DFT results

Q: What does DFT-HSE06 give for a (001) slab of tetragonal Np2Se5 [P4_2/nmc, tetragonal] (film 10.3 angstroms in thickness)?
A: The DOS near E_F (about ±0.2 eV) is 0.134 states/eV per atom and the spin polarisation in the vicinity of the Fermi level is 31.54 %.